Calculated properties

PBEsol run on Ba4BiI5 [Immm, No. 71] finished: transverse speed of sound in a polycrystal = 1.357 km/s, elastic Debye temperature = 124.7 K
r2SCAN run on BaMg2S3 (010) surface [Immm, No. 71], d_slab = 5.2 Å finished: calculated smallest direct gap = 3.297 eV
r2SCAN run on KRb2Tl3I6 [C2/m] (remark: doubtful) finished: hole mass (harmonic mean over directions) = 1.289 m_e
v2-sregTM run on ordered In0.5Ga1.5NSb (010) surface [Cm, No. 8], d_slab = 9.5 Å finished: ionization potential = 4.78 eV
HISS+SOC run on CaLaS2 (110) surface [P4/mmm, No. 123], d_slab = 8.6 Å (remark: doubtful) finished: density of states within about 0.2 eV of the Fermi level = 0.272 states/eV per atom
PBEsol run on CsIF [I4/mmm] finished: energy of formation = -1.90 eV per atom
PBEsol run on rhombohedral Ni3C, sulfur on the carbon site, sublattice concentration 1/8 finished: substitution energy = 0.15 eV
MACE-MPA-0 (machine-learned potential) run on ScNi8P2 (001) surface [C2/m, No. 12], d_slab = 6.7 Å finished: surface energy = 2.05 J/m²
r2SCAN run on BaIn2Te4 [I422], (100) surface, 12.7 Å film finished: surface energy = 0.20 J/m²
WC run on Ti2CuAl4 [R3m] finished: density of states within about 0.2 eV of the Fermi level = 0.782 states/eV per atom
HSE06 run on ordered Ge0.4Si0.6 [C2/c, No. 15] finished: lattice constant a = 12.35 Å, lattice constant b = 5.520 Å, lattice constant c = 8.731 Å, density = 3.621 g/cm³, mean distance to the nearest neighbour = 2.369 Å, β of the conventional cell = 135.0 °
PBEsol+DMFT run on Ti3MoC3N [R3m], B substituting for C (site 1 of 3), 1 in 12 finished: largest lasting moment of a d shell in the paramagnet = 0.093 μB, largest instantaneous moment of a d shell = 1.727 μB
PBEsol run on L12 Pt3Ag [Pm-3m], Pb substituting for Ag, 25% Pb finished: density of states within about 0.4 eV of the Fermi level = 0.890 states/eV per atom
PBEsol run on Ba2Sc2O5 [Pbam, No. 55], lead on the barium site, sublattice concentration 1/8 finished: substitution energy = 3.84 eV
HSE06 run on TaNi5 (100) surface [C2/m, No. 12], d_slab = 7.6 Å (remark: doubtful: it includes the strain energy of another functional's geometry) finished: surface energy = 2.37 J/m²
PBEsol run on ordered Cd0.375Hg0.125Zn0.5Te [R3m, No. 160], gallium on the zinc site (site 2 of 4), sublattice concentration 1/12 (remark: doubtful: it relaxed to a cell whose proportions differ from the given one's by over 8%) finished: net spin moment of the cell = 0.368 μB, largest spin moment on one atom = 0.075 μB
PBEsol+D3(BJ) run on K2MgSnTe4 (100) surface [I-42m, No. 121], d_slab = 17.1 Å (remark: doubtful: it includes the strain energy of another functional's geometry) finished: surface energy = 0.46 J/m²
SCAN run on Mg2CdS2Se (010) surface [Cmc2_1, No. 36], d_slab = 10.7 Å finished: electron affinity = 3.55 eV
PBEsol+D3(BJ) run on NaInGe2O6 pyroxene, neutral sodium on the indium site, 40-atom simulation cell finished: net spin moment of the cell = 2 μB, largest spin moment on one atom = 0.689 μB
rev-vdW-DF2 run on MgAgF4 [P2_1/c, No. 14], neutral magnesium monovacancy, 24-atom simulation cell (remark: doubtful: the average over energy may be far from the value at the Fermi level itself, and can even change the other way) finished: density of states within about 0.4 eV of the Fermi level = 0.331 states/eV per atom
LDA run on Zr3VIn2C2 [P3m1], (11-20) surface, 6.5 Å film finished: work function = 3.58 eV
r2SCAN+D3(BJ)-ATM run on CaSc2In9 [P4/mmm, No. 123], neutral native calcium interstitial, vs. pure elements, 24 atoms/cell finished: defect formation energy = 2.16 eV
r2SCAN run on RbSnTe2S [P-1, No. 2] (remark: doubtful) finished: hole mass (harmonic mean over directions) = 0.495 m_e
r2SCAN+D3(BJ)-ATM run on BaO (10-10) surface [P6_3/mmc, No. 194], d_slab = 7.8 Å finished: surface energy = 0.56 J/m²